compound & case & method & remark & result \\
\hline
isolated system of one neutral aluminum atom and one neutral osmium atom & different orbitals for different spins, lowest state found & scalar-relativistic Hartree-Fock & unlike r2SCAN's & N_α − N_β at R = 1.3 Å 3; N_α − N_β at R = 1.4 Å 3; N_α − N_β at R = 1.5 Å 3 \\
isolated system of one neutral lithium atom and one neutral chlorine atom & different orbitals for different spins, lowest state found & scalar-relativistic r2SCAN & - & N_α − N_β at R = 0.1 Å 2; N_α − N_β at R = 0.125 Å 2; N_α − N_β at R = 0.15 Å 2; N_α − N_β at R = 0.2 Å 0.00; N_α − N_β at R = 0.25 Å 0.00; N_α − N_β at R = 0.3 Å 0.00 \\
isolated system of one neutral arsenic atom and one neutral palladium atom & different orbitals for different spins, lowest state found & scalar-relativistic PBE0 & unlike r2SCAN's & N_α − N_β at R = 1.6 Å 3; N_α − N_β at R = 1.8 Å 3 \\
isolated system of one neutral bromine atom and one neutral cadmium atom & different orbitals for different spins, lowest state found & scalar-relativistic r2SCAN & - & N_α − N_β at R = 0.3 Å 1; N_α − N_β at R = 0.35 Å 1; N_α − N_β at R = 0.6 Å 1; N_α − N_β at R = 0.7 Å 1; N_α − N_β at R = 0.8 Å 1; N_α − N_β at R = 0.9 Å 1 \\